- monoclinic hafnia, O-site C neighboring Hf-site La, charge +2, spin 1/2, on the O site with 3 Hf at a mean 2.08 Å, about C1 symmetry, nucleus: Hf with 7 O at 2.02 to 2.27 Å, 3.21 Å from the atom with the most spin: HSE (remark: the isotropic part lacks core polarization) A_iso(¹⁷⁷Hf) 30.5 MHz, ¹⁷⁷Hf dipolar HFC A_dip (A∥ = A_iso + 2A_dip) 2.01 MHz